1. WMoReO9 in P3m1: TPSS (remark: doubtful: it includes the strain energy of another functional's geometry) energy of mixing ΔE_mix (reference states: ReW2O9 and ReMo2O9, both in space group P-3m1) -0.174 meV/atom